Computed values

adsorbed dimethylamine on an adsorbate-free GaP(110) surface, non-dissociative adsorption, θ = 0.80 nm⁻²; HSE06-D3//r2SCAN+rVV10 (remark: the same calculation in r2SCAN+rVV10 missed its lab check); Ead (negative values indicate attraction to the surface): -1.64 eV